DFT results

crystal, symmetry, system, functional, maximum first-shell bond length around cesium [Å], perpendicular strain ε⊥ along the (100) normal [%]
CsO, Immm, +2% (100) biaxial strain, DFT-PBEsol, 3.159, -1.600